According to HSE06, interstitial As in C in Fd-3m (charge +2, 1 unpaired electron) (remark: from a small supercell, whose images affect the defect strongly) has a 4th shortest As–C interatomic distance of 1.77 Å and a bond-stretching force constant k between As and its 4th closest C atom of 25.7 eV/Å².